- orthorhombic MoWRu4Ni4 [Amm2]: optB88-vdW volume 13.2 Å3/atom
- rhombohedral Sr2IrRh3 [R-3m]: r2SCAN meta-GGA volume 19.0 Å3/atom